Crystal & Symmetry & Case & Theory & Remark & Axial hyperfine parameter b of ⁹¹Zr (defined by A∥ = a + 2b) [MHz] \\
\hline
monoclinic ZrO2 & P21/c & Cr on Zr's site, charge 0, spin 1, about C1 symmetry, nucleus: Zr with 7 O at 2.06 to 2.28 Å, 3.27 Å from the atom with the most spin & PBEsol on HSE06 geometries & hardly checked against measurements for such a metal; the isotropic part lacks core polarization & -0.63 \\
monoclinic HfO$_{2}$ & - & Zr–In complex ($\mathrm{Zr_{Hf}}$–$\mathrm{In_{Hf}}$), charge 0, spin 1/2, about C1 symmetry, nucleus: Zr with 7 O at 2.02 to 2.27 Å, part of the defect, 3.87 Å from the atom with the most spin & PBEsol on HSE06 geometries & the isotropic part lacks core polarization & -0.06 \\
tetragonal ZrSiO$_{4}$ & I4$_{1}$/amd & H–vacancy complex ($\mathrm{H_{i}}$–$\mathrm{V_{O}}$), charge -2, spin 1/2, about C1 symmetry, nucleus: Zr with 1 H at 1.87 Å and 6 O at 2.23 to 2.66 Å, with the most spin & PBEsol on HSE06 geometries & hardly checked against measurements for such a metal; the orbital term is left out, and may be large; the isotropic part lacks core polarization & 12.5 \\
HfZrO$_{4}$ & Pc & La–Al complex ($\mathrm{La_{Zr}}$–$\mathrm{Al_{Hf}}$), polar orthorhombic phase, Hf and Zr in alternate (001) planes, charge -1, spin 1/2, about C1 symmetry, nucleus: Zr with 7 O at 2.06 to 2.28 Å, 2.14 Å from the atom with the most spin & DD-PBE0 on HSE06 geometries & this charge is never the stable one; the isotropic part lacks core polarization & -0.34 \\